First-principles data

Task: estimate the ωB97M-V/SMD//B3LYP-D4 with no outer waters result for aqueous [Al(CHO2)(H2O)5]²⁺ (octahedral, singlet, ligand bound by 1 carboxyl O; ligand, in any protonation state: formate).
Answer: intrinsic atomic orbital partial charge on aluminum 1.54 e, intrinsic atomic orbital (IAO) charge of the CHO$_2$ ligand -0.57 e, average IAO charge per water ligand 0.21 e and q$_{IAO}$(most positive H) 0.459 e

Task: estimate the ωB97M-V/SMD//B3LYP-D4 with no outer waters result for the aqueous species Al(C$_2$H$_3$O$_2$)(H$_2$O)$_5$²⁺ (octahedral, singlet, ligand bound by 1 carboxyl O; ligand, in any protonation state: acetate).
Answer: intrinsic atomic orbital partial charge on aluminum 1.54 e, intrinsic atomic orbital charge on the acetate ligand -0.56 e, average IAO charge per water ligand 0.20 e and q$_{IAO}$(most positive H) 0.458 e